| compound | symmetry | method | remark | result |
|---|---|---|---|---|
| AlCuNi2 | Pmmm | LDA | - | V/N 11 Å3/atom |
| LaO12Ta2Y4 | Cm | r²SCAN+D3(BJ)-ATM | - | formation energy from the elements -3.6 eV per atom |
| Mg2SiGe2 | Cm | PET-OMat-S (machine-learned potential) | doubtful: it relaxed to a cell whose proportions differ from the given one's by over 8% | minimum optical phonon frequency ω_min at the Γ point (imaginary modes negative) 54.80 cm^-1 |
| MgHg2Se2Te | Cm | r²SCAN | - | V/N 30 Å3/atom |
| Co2Si2V | I4/mmm | HSE12s | - | computed band-gap energy 0.0 eV |
| Li9NSe3 | Pm-3m | r²SCAN | - | V/N 14 Å3/atom |
| Cs2NbO6Ta | Imm2 | mBJ | - | computed band-gap energy 5.1 eV |
| CaCu2SiS4 | I-42m | r²SCAN+D3(BJ) | - | minimum optical phonon frequency ω_min at the Γ point (imaginary modes negative) 64.82 cm^-1; average ε∞ 6.248; static refractive index n(0) averaged over directions 2.500; extraordinary minus ordinary refractive index -0.123 |
| AsCHfTi | P6_3mc | PET-MAD-S 1.6 (machine-learned potential) | - | V/N 15 Å3/atom |
| In3AlN3P | P3m1 | GGA-PBEsol | doubtful | phonon-limited basal-plane resistivity at room temperature 63.57 micro-ohm cm; c-axis resistivity due to electron-phonon scattering at room temperature 95.78 micro-ohm cm; electron-phonon coupling strength λ 0.343; 300 K electron mean free path 11.54 nm |
| In2Mg | R32 | LDA | - | V/N 24 Å3/atom |
| Au4Pd3 | I4/mmm | HSE06 | doubtful | mean density of states in a window of roughly ±0.2 eV centred on EF 0.354 states/eV per atom |
| hafnium(IV) bromide | P2/c | MACE-MPA-0+D3(BJ) (machine-learned potential) | - | V/N 32 Å3/atom |
| Cd2Pb4SSe3Te2 | Cm | MACE-MPA-0 (machine-learned potential) | - | bulk modulus B0 43 GPa |
| O6Sr5Zn | C2/m | r²SCAN | without LO-TO splitting | highest optical phonon frequency at Γ 458 cm^-1 |
| corundum-type dititanium trioxide | - | GGA-PBEsol | doubtful | phonon-limited basal-plane resistivity at room temperature 118.4 micro-ohm cm; c-axis resistivity due to electron-phonon scattering at room temperature 138.1 micro-ohm cm; electron-phonon coupling strength λ 0.526; 300 K electron mean free path 4.006 nm |